Computed values

Formula, Symmetry, Theory, ΔHf [eV per atom]
W7FeY16O48, No. 1, r2SCAN, -3.2
CuY4Te3, No. 166, r2SCAN+rVV10, -1.2
Ni3Mo2Si Laves phase, -, r2SCAN, -0.3
ZnIr2W, No. 123, r2SCAN, -0.3
GaCu2Y3, No. 164, r2SCAN, -0.4
TaS5, No. 11, r2SCAN+D4, -0.5
CuFeO3, R-3, HSE06, -1.0
strontium magnesium tantalate, No. 164, HSE06, -3.1